| Crystal | Case | Theory | Remark | Lower bound on log10 of the ratio of uptake rates, Cu(111) to SiO2, at 150 °C | Lower bound on log10 of the ratio of uptake rates, Cu(111) to SiO2, at 250 °C | Upper limit of the log10 uptake-rate ratio Cu(111)/SiO2 at 150 °C | Upper limit of the log10 uptake-rate ratio Cu(111)/SiO2 at 250 °C |
|---|---|---|---|---|---|---|---|
| bare Cu(111) versus amorphous SiO2 with 4.1 OH per nm² | initial uptake of (cyclopentadienyl)tris(dimethylamido)hafnium after the inhibitor benzenethiol (100 Pa; a full layer wherever it stays), precursor at 10 Pa | transition-state theory on rev-vdW-DF2//r²SCAN+rVV10 (no better than guessing on published processes) | this method missed its lab check on sticking probabilities; first steps on ideal surfaces, not a film's selectivity; one patch of a glass that a learned potential made; the limits are for a further step that takes 1 s or no time; the slab has a lower form; this approach missed its lab check on selectivity; uptake on Cu(111) is rough | -41.0 | -34.4 | -18.0 | -15.8 |